First-principles data

Calculations on ScVMnCo (P4mm) with PBEsol yield an E_f of -0.17 eV atom⁻¹.
With PBE, we obtain for gray tin (Sn) a density of states within about 0.4 eV of the Fermi energy of 0.078 states/eV per atom.
With PBE, we obtain for ZrWC (P3m1) a density of states within about 0.4 eV of the Fermi energy of 0.559 states/eV per atom.
With PBEsol, we obtain for the (11-20) surface of Ga2AsSb (P3m1) (6.2 Å film) a theoretical E_g of 0.45 eV. As measured, bulk GaAs0.5Sb0.5 (alloy, F-43m) has a band gap of 0.81 eV.